Calculated properties

## the reaction Si3H8* → SiH3SiH2SiH2* + H* on Si-terminated IrSi(011) (axes b < a < c) precovered with 4.4 PF3 per nm², 1.57 nm² cell
RPBE//rev-vdW-DF2 results
remark: not checked against measurements
reaction energy (each species adsorbed separately): 0.67 eV

## amorphous In-Ga-Zn oxide (In:Ga:Zn = 1:1:2), O atom (neighbours Ga at 1.83 Å (which has 4 O), Zn at 1.91 Å (4 O), In at 2.31 Å (6 O); 2.6 Å from the defect) at interstitial H (charge -1; as H on metal; nearest metals Zn at 1.6 Å, Zn at 1.9 Å, Ga at 2.5 Å, Zn at 2.6 Å and Ga at 3.0 Å)
DFT-r2SCAN results
remark: such values missed their lab check; a learned potential made the glass; usually not the lowest form at this charge
quadrupole coupling C_Q of ¹⁷O: -5.23 MHz
field-gradient asymmetry η: 0.82

## wurtzite gallium mononitride (space group P6₃mc), vacancy–Sn defect pair (V_N–Sn_Ga), charge +1, spin 1/2, about C1 symmetry, nucleus: Ga with 3 N at 1.92 to 1.94 Å, 3.4 Å from the atom with the most spin
DD-PBE0 on HSE06 geometries results
remark: the isotropic part lacks core polarization
isotropic ⁶⁹Ga hyperfine coupling a: 428 MHz
axial ⁶⁹Ga hyperfine coupling b (A∥ = a + 2b): 29.0 MHz

## cubic scandium sesquioxide, substitutional N impurity at the O site, net spin 2 μB at charge +3 and 1 μB at charge +2
HISS results
remark: one charge is never the lowest (negative U)
mass-weighted displacement ΔQ between the charge states (+3/+2): 1.89 amu^½ Å
largest displacement of an atom between the charge states (+3/+2): 0.15 Å

## gas-phase dissociative ionization e⁻ + Sn(Me-amd)2 → Sn(Me-amd) + Me-amd⁺ (rearranged) + 2 e⁻, Me-amd: N,N'-dimethylacetamidinato
B2GP-PLYP-D3(BJ)//ωB97X-D3(BJ) results
remark: not checked against measurements
thermochemical threshold energy at 0 K: 11.35 eV

## hydroxylated (001) face of anatase-phase TiO₂ bearing 4.7 terminal OH groups per square nanometer, surface O atom (bonded to 2 Ti, and to Mo of the adsorbate; 1.1 Å below the adsorbate-free surface's top heavy atom) beside the adsorbed product of the step O-H* + MoO2Cl2 → O-MoO2Cl* + HCl, coverage 0.78 per nm²
HSE06 ΔSCF on r2SCAN+rVV10 geometries results
remark: its lab check passed, but had no case like this; the real surface's full reconstruction is left out; the product may have lower forms
core-level O 1s binding energy (from the vacuum level of the adsorbate-free surface, calibrated to one measured line): 536.18 eV
core-level O 1s binding-energy shift (relative to the substrate's own line): 0.42 eV

## polar orthorhombic Pca21 phase of Hf₀.₅Zr₀.₅O₂ with selenium on 3.12% of the anion sites, stress-free, one quasi-random Hf16Zr16O62Se2 cell, uniform polarization reversal with oxygen crossing the cation planes, through Pbcm
DFT-PBEsol results
remark: not checked against measurements
switching barrier: 94.1 meV per formula unit
energy of the reversed state relative to the start, with the dopants left in place: -0.9 meV per formula unit
spontaneous polarization (half the charge switched along c): 56.9 μC/cm²

## reaction Ru(cyclo[CH2CHCHCHCHCH])* → Ru* + cyclo[CH2CHCHCHCHCH]* on Ru(0001) precovered with 3.9 CO per nm², 1.02 nm² cell
r2SCAN+rVV10//rev-vdW-DF2 results
remark: the same calculation in rev-vdW-DF2 missed its lab check on clean surfaces' barriers; the clean surface's value is doubtful; DFT didn't follow the whole path; it binds differently on the clean surface
energy of the transition state less that on the clean surface, both relative to the gas: 0.17 eV

## CH₂NCH* dissociation to CH₂* + HCN* on Ni₂Al₃(101̄1)-Al
harmonic transition-state theory on rev-vdW-DF2 results
remark: this method missed its lab check on barriers
log10 of the forward rate constant in s⁻¹ (200 °C): 3.3
log10 of the forward rate constant in s⁻¹ (300 °C): 5.1
log10 of the forward rate constant in s⁻¹ (400 °C): 6.3
log10 of the backward rate constant in s⁻¹ (300 °C, per site at unit coverages): -2.9

## chlorinated α-Al₂O₃(0001) surface holding 5.1 bridging OH and 5.1 terminal Cl per nm², C atom (in C9H21O3Ti; bonded to H, O and 2 C; one of 3 alike) of the adsorbed product of the step O-H* + Ti(OiPr)4 → O-Ti(OiPr)3* + iPrOH, coverage 0.73 per nm²
r2SCAN ΔSCF on r2SCAN+rVV10 geometries results
remark: its lab check passed, but had no case like this; the product may have lower forms
core-level C 1s binding energy (from the vacuum level of the adsorbate-free surface, calibrated to one measured line): 293.13 eV

## gas-phase protolysis Ta((CH3)3CN)(N(CH3)2)3 + (CH3)3CNH2 → Ta((CH3)3CNH)((CH3)3CN)(N(CH3)2)2 + HN(CH3)2
PBE0-D3(BJ)//ωB97X-D3(BJ) results
remark: the same calculation in ωB97M-V missed its lab check on transition metals' reaction enthalpies
reaction enthalpy at 298 K: -1.5 kJ/mol

## BiSbTe₃ (space group P2/m), B in an interstitial position, an ordered alloy
DD-RSH-CAM results
remark: a lower state may be missing; a further charge may be stable; this method missed its lab check
lowest stable charge: 0.00 e